Calculated properties

Formula, Symmetry, Case, Theory, Remark, Result, observed
Pb2CdSSe2, "I4mm, #107", -, PBEsol, -, density of states within about 0.2 eV of the Fermi level 0.074 states/eV per atom, -
ordered In0.625Ga0.375N, "C222, #21", -, TASK, -, onset of strong absorption (10 per μm) 3.689 eV; reflectance at 589 nm 22.78 %; refractive index at 589 nm 2.825; extinction coefficient at 589 nm 0.051; refractive index at 193 nm 2.844; extinction coefficient at 193 nm 1.979, -
high-temperature cubic Ni3Sn, -, at 4 GPa, HSE06, -, density of states within about 0.2 eV of the Fermi level 0.421 states/eV per atom; mean Fermi velocity 7.847 10⁵ m/s, -
Co7Pd, P-6m2, -, vdW-DF-cx, -, density of states within about 0.2 eV of the Fermi level 0.864 states/eV per atom; spin polarisation near the Fermi level -63.90 %; largest spin moment on one atom 1.648 μB, -
Zr3Ni3Ge2Si, P-62m, -, r2SCAN, -, volume 15.3 Å³/atom, -
ZnGa2GeO6, "R3, #146", -, sX-LDA, -, calculated band gap 4.92 eV, -
CuCr2Te4, "Fd-3m, #227", FM configuration, HSE06, -, magnetic moment 0.80 μB/atom, "CuCr2Te4 (spinel, Fd-3m): saturation moment per atom = 0.704 μB (4 K)"
Fe3Ir2Pt4Ni3, "P2/m, #10", keeping the Fe3Co2Pt4Ni3 lattice, HSE06, -, magnetic moment 1.36 μB/atom, -
NaHCl2, "Pnnm, #58", -, PBEsol, -, volume 20.8 Å³/atom, -
Ru2CoNi2Al3, R3m, -, HSEsol, "doubtful: the run may have ended in a false, metastable or unconverged electronic or spin state", magnetic moment 0.37 μB/atom, -
Sc2PSe, Pmmn, +1.5% biaxial strain in the (001) plane, PET-OMat-S (machine-learned potential), -, "energy relative to the unstrained cell 4.660 meV/atom; mean in-plane stress, positive in tension 2.463 GPa", -
C10H6Cl2N2S2, P-1, at 2 GPa, HSE06+D3, -, electron effective mass 0.85 m_e, -
Hg3SeTe2, Cm, Imm2 order, LDA, doubtful: it includes the strain energy of another functional's geometry, energy relative to the Cc order 0.628 meV/atom, -
Na3MoO4, "I-42m, #121", -, r2SCAN, -, electron effective mass 2.55 m_e, -
NiZnC4N4, P42/mcm, -, ωB97X, -, calculated band gap 10.44 eV, -
Nb3GaN, "Cmcm, #63", -, HSE06, -, elastic Debye temperature 477.4 K, -
Hf2TiW3C2, "P3m1, #156", -, mBEEF, -, density of states within about 0.2 eV of the Fermi level 0.893 states/eV per atom, -
Al3PO7, "R3m, #160", -, r2SCAN, -, bulk modulus 190 GPa, -
NbWMoS6, Cm, -, HSE06, -, density of states within about 0.2 eV of the Fermi level 0.235 states/eV per atom, -
Cd2Hg3ZnS6, "P3m1, #156", -, PET-OMat-S (machine-learned potential), -, formation energy -0.39 eV/atom, -
AgCuBi, "I4/mmm, #139", -, PBEsol, -, bulk modulus 84 GPa, -
Na3PuO4, Fmmm, +2.4% biaxial strain in the (001) plane, SOGGA, -, largest spin moment on one atom 3.306 μB, -
ordered Hf0.5Ti0.5SiO4, "P3, #143", keeping the HfGeSi2O8 lattice, rSCAN, -, calculated band gap 4.87 eV, -
Tl2TiFCl4, "P4/mmm, #123", -, HSE06, -, largest spin moment on one atom 0.879 μB, -